Compound  Symmetry  System  Method  Remark  Result  lab value
ordered Zr0.5Ti0.5O2  Pmmm, No. 47  uniaxially strained by +1% along [001]  r2SCAN meta-GGA  -  unit-cell parameter a 3.115 angstrom; unit cell dimension b 6.695 angstrom; length of lattice vector c 6.796 angstrom; D_calc 4.759 g cm⁻³; average nearest-neighbor distance 2.012 angstrom; smallest first-neighbour distance of zirconium 2.052 angstrom  unstrained Zr0.5Ti0.5O2 (orthorhombic, Pbcn): density = 5.15 g/cm³ (theoretical density from unit cell)
VTa2NbO8  Pmmm, No. 47  -  DFT (PBEsol)  -  formation energy from the elements -2.63 eV per atom  -
HfMoS4  P-6m2, No. 187  lattice parameters set to WMoS4 values  r2SCAN+D3(BJ)  doubtful  N(E) within ~0.2 eV of EF 0.079 states/eV per atom  -
FeSe  P63/mmc  spins ferromagnetic  DFT (PBEsol)  -  magnetic moment 0.89 μB per atom  -
CsNiP3O9  R3, No. 146  -  MACE-MPA-0 (machine-learned potential)  -  lowest optical phonon frequency at Γ (imaginary shown as negative) 30.08 cm^-1  -
Sc3Ta3Cd2  P-4m2, No. 115  under biaxial strain of +2% in the (100) plane, other dimensions fixed  DFT (PBE)  -  average nearest-neighbor distance 3.009 angstrom; smallest first-neighbour distance of tantalum 2.950 angstrom; largest Ta–ligand distance in the first coordination shell 3.238 angstrom  -
PbZrO3  P4mm, No. 99  under biaxial strain of +1.5% in the (001) plane, other dimensions fixed  DFT-LDA  -  theoretical electronic band gap 1.95 eV  -
InGa2P2As  Imm2, No. 44  uniaxially strained by +2.4% along [100]  HSE06@PBE  -  theoretical electronic band gap 1.49 eV  -
TiSnS4  I-4, No. 82  -  DFT-LDA  -  single-crystal elastic constant C13 21.27 GPa; single-crystal elastic constant C33 46.44 GPa; single-crystal elastic constant C44 16.88 GPa  -
AlVN2H  P-6m2, No. 187  (0001) plane strained biaxially by +2%  DFT (PBE)  -  magnetic moment 0.16 μB per atom  -
Ca4PTaS8  C2/m, No. 12  -  DFT (PBE)  -  cell volume per atom 22.9 Å^3/atom  -
Ir3CoAl6  P3m1, No. 156  -  DFT (PBEsol)  -  N(E) within ~0.2 eV of EF 0.575 states/eV per atom  -